DFT results

| Compound | Case | Theory | Remark | ΔE_removal at the most favorable site found, with any ligands drawn from the surface [eV] |
|---|---|---|---|---|
| Cl-adsorbed Ni(111) (θ = 14.4 Cl/nm², initially adsorbate-free surface) | removal of one surface atom as NiCl2(g), lateral cell area of 0.62 nm² | r2SCAN+rVV10 | not checked against measurements; a rebuilt layer, which a real surface needn't reach; an upper bound; its electronic state is in doubt | 2.12 |
| initially bare wurtzite ZnO(10-10), after adsorbing 1.5 HBr per nm² | removal of one surface atom as ZnBr2(g), 1.34 nm² cell | HSE06//r2SCAN+rVV10 | not checked against measurements; an upper bound | 3.72 |
| surface-hydroxylated bixbyite In2O3(111) (3.4 × 10¹⁴ bridging OH/cm²) after HCl uptake of 4.5 × 10¹⁴ cm⁻² | removal of one surface atom as InCl3(g), lateral cell area of 1.78 nm² | r2SCAN+rVV10 | not checked against measurements; a rebuilt layer, which a real surface needn't reach; an upper bound | 3.91 |
| S-adsorbed Al(111) (θ = 14.5 S/nm², initially adsorbate-free surface) | removal of one surface atom as Al(g), lateral cell area of 0.83 nm² | r2SCAN+rVV10 | not checked against measurements; a rebuilt layer, which a real surface needn't reach; an upper bound | 3.90 |
| Si(100)-(2×1):H (one H on each dimer atom) with 5.1 H per nm² replaced by I | removal of one surface atom as SiI2(g), lateral cell area of 1.18 nm² | RPBE//r2SCAN+rVV10 | not checked against measurements; an upper bound | 3.86 |
| (10-10)-oriented β-phase Si3N4 with 3 F in place of each of 2.3 N atoms per nm² of its originally bare surface | removal of one surface atom as SiF4(g), lateral cell area of 1.32 nm² | HSE06//r2SCAN+rVV10 | not checked against measurements; a rebuilt layer, which a real surface needn't reach; an upper bound | 9.15 |
| initially bare Mo(110), after adsorbing 4.8 S per nm² | removal of one surface atom as Mo(g), 0.84 nm² cell | RPBE//r2SCAN+rVV10 | not checked against measurements; an upper bound | 6.54 |
| hydroxyl-terminated anatase-phase TiO2(001) carrying 4.7 singly coordinated OH groups per nm², after 3.1 OH groups per nm² were each replaced by one F | removal of one surface atom as TiF4(g), lateral cell area of 1.28 nm² | r2SCAN+rVV10 | not checked against measurements; a rebuilt layer, which a real surface needn't reach; an upper bound | 6.26 |
| AlN(10-10), with one OH on each top Al and one H on each top N, after replacing 4.3 OH per nm² by Cl | removal of one surface atom as AlCl3(g), lateral cell area of 0.93 nm² | HSE06//r2SCAN+rVV10 | not checked against measurements; an upper bound; the starting surface has a lower form | 5.95 |
| rearranged configuration of the OH-covered amorphous InGaZnO4 surface after exchange of 3.4 OH groups per nm² for Br | removal of one surface atom as ZnBr2(g), lateral cell area of 1.16 nm² | HSE06//r2SCAN+rVV10 | not checked against measurements; a rebuilt layer, which a real surface needn't reach; an upper bound; one patch of a glass that a learned potential made | 3.22 |
| initially bare amorphous HfO2 surface at an adsorbed HBr coverage of 5.0 nm⁻² | removal of one surface atom as HfBr4(g), lateral cell area of 1.20 nm² | RPBE//r2SCAN+rVV10 | not checked against measurements; a rebuilt layer, which a real surface needn't reach; an upper bound; one patch of a glass that a learned potential made | 1.33 |
| fluorinated ZrO2(-111) (monoclinic, rearranged, with F) following O → 2 F substitution at 3.0 sites/nm² | removal of one surface atom as ZrF4(g), lateral cell area of 1.33 nm² | r2SCAN+rVV10 | not checked against measurements; a rebuilt layer, which a real surface needn't reach; an upper bound | 2.61 |